Calculated properties

Compound; Case; Theory; Remark; Result
gaseous Nb(OMe)2; name: dimethoxoniobium; binary-encounter-Bethe (BEB) theory on G0W0 levels//ωB97X-D3(BJ); not checked against measurements; "maximum total electron-impact ionization cross section 16.3 Å²; electron ionization (EI) cross-section peak energy 74 eV"
gaseous InCl2(OtBu); name: (tert-butoxo)dichloroindium; binary-encounter-Bethe (BEB) theory on G0W0 levels//ωB97X-D3(BJ); this method missed its lab check; maximum total electron-impact ionization cross section 23.6 Å²
gaseous B(allyl)Me2; name: (allyl)dimethylborane; binary-encounter-Bethe (BEB) theory on G0W0 levels//ωB97X-D3(BJ); this method missed its lab check; maximum total electron-impact ionization cross section 16.7 Å²
gaseous MgCp(iPr); name: (cyclopentadienyl)(isopropyl)magnesium; binary-encounter-Bethe (BEB) theory on Hartree-Fock orbitals with an ωB97M-V threshold; this method missed its lab check; maximum total electron-impact ionization cross section 22.1 Å²
gaseous AlCpH; name: (cyclopentadienyl)hydridoaluminium; binary-encounter-Bethe (BEB) theory on G0W0 levels//ωB97X-D3(BJ); this method missed its lab check; maximum total electron-impact ionization cross section 15.9 Å²
gaseous SnF4(NCMe); name: (acetonitrile)tetrafluorotin; binary-encounter-Bethe (BEB) theory on Hartree-Fock orbitals with an ωB97M-V threshold; "this method missed its lab check; its ionization threshold is unsure"; maximum total electron-impact ionization cross section 12.1 Å²
gaseous pyrrolidine; -; binary-encounter-Bethe (BEB) theory on G0W0 levels//ωB97X-D3(BJ); this method missed its lab check; maximum total electron-impact ionization cross section 13.7 Å²
gaseous NiH(dmamp); name: (1-dimethylamino-2-methyl-2-propoxo)hydridonickel; binary-encounter-Bethe (BEB) theory on G0W0 levels//ωB97X-D3(BJ); not checked against measurements; "maximum total electron-impact ionization cross section 24.2 Å²; electron ionization (EI) cross-section peak energy 86 eV"
gaseous SiH; name: silylidyne radical; binary-encounter-Bethe (BEB) theory on G0W0 levels//ωB97X-D3(BJ); this method missed its lab check; maximum total electron-impact ionization cross section 4.90 Å²
gaseous AsCl2; name: arsenic dichloride; binary-encounter-Bethe (BEB) theory on Hartree-Fock orbitals with an ωB97M-V threshold; this method missed its lab check; maximum total electron-impact ionization cross section 9.83 Å²
gaseous HfCl3(OPh); name: trichloro(phenoxo)hafnium; binary-encounter-Bethe (BEB) theory on G0W0 levels//ωB97X-D3(BJ); not checked against measurements; "maximum total electron-impact ionization cross section 28.9 Å²; electron ionization (EI) cross-section peak energy 72 eV"
gaseous Mo(CO)5(PH3); name: pentacarbonyl(phosphine)molybdenum; binary-encounter-Bethe (BEB) theory on G0W0 levels//ωB97X-D3(BJ); not checked against measurements; "maximum total electron-impact ionization cross section 26.2 Å²; electron ionization (EI) cross-section peak energy 80 eV"
gaseous SbF3; name: antimony trifluoride; binary-encounter-Bethe (BEB) theory on Hartree-Fock orbitals with an ωB97M-V threshold; this method missed its lab check; maximum total electron-impact ionization cross section 5.97 Å²
gaseous ReO2; name: rhenium dioxide; binary-encounter-Bethe (BEB) theory on G0W0 levels//ωB97X-D3(BJ); not checked against measurements; "maximum total electron-impact ionization cross section 8.15 Å²; electron ionization (EI) cross-section peak energy 86 eV"
gaseous Ru(CO)(tBu-dad); name: carbonyl(1,4-di-tert-butyl-1,4-diazabutadiene)ruthenium; binary-encounter-Bethe (BEB) theory on Hartree-Fock orbitals with an ωB97M-V threshold; "not checked against measurements; a ground state's spin is unsure"; "maximum total electron-impact ionization cross section 37.2 Å²; electron ionization (EI) cross-section peak energy 78 eV"
gaseous TeO; name: tellurium monoxide; binary-encounter-Bethe (BEB) theory on G0W0 levels//ωB97X-D3(BJ); this method missed its lab check; maximum total electron-impact ionization cross section 6.47 Å²
gaseous Sn(OH)(Me-amd); name: (N,N'-dimethylacetamidinato)(hydroxo)tin; binary-encounter-Bethe (BEB) theory on G0W0 levels//ωB97X-D3(BJ); this method missed its lab check; maximum total electron-impact ionization cross section 21.9 Å²
gaseous SF6; name: sulfur hexafluoride; binary-encounter-Bethe (BEB) theory on G0W0 levels//ωB97X-D3(BJ); this method missed its lab check; maximum total electron-impact ionization cross section 9.15 Å²
gaseous Co(allyl)(CO)2; name: (allyl)dicarbonylcobalt; binary-encounter-Bethe (BEB) theory on G0W0 levels//ωB97X-D3(BJ); not checked against measurements; "maximum total electron-impact ionization cross section 18.5 Å²; electron ionization (EI) cross-section peak energy 88 eV"
gaseous TaF3(NH2); name: amidotrifluorotantalum; binary-encounter-Bethe (BEB) theory on G0W0 levels//ωB97X-D3(BJ); not checked against measurements; "maximum total electron-impact ionization cross section 10.7 Å²; electron ionization (EI) cross-section peak energy 97 eV"
gaseous APTES; name: (3-aminopropyl)triethoxysilane; binary-encounter-Bethe (BEB) theory on G0W0 levels//ωB97X-D3(BJ); this method missed its lab check; maximum total electron-impact ionization cross section 37.1 Å²
gaseous SiH3(NiPr2); name: (diisopropylamino)silane (DIPAS); binary-encounter-Bethe (BEB) theory on G0W0 levels//ωB97X-D3(BJ); this method missed its lab check; maximum total electron-impact ionization cross section 24.4 Å²
gaseous BF2(NH2); name: aminodifluoroborane; binary-encounter-Bethe (BEB) theory on G0W0 levels//ωB97X-D3(BJ); this method missed its lab check; maximum total electron-impact ionization cross section 6.28 Å²
gaseous InMe(OSiH3); name: methyl(siloxo)indium; binary-encounter-Bethe (BEB) theory on Hartree-Fock orbitals with an ωB97M-V threshold; this method missed its lab check; maximum total electron-impact ionization cross section 12.4 Å²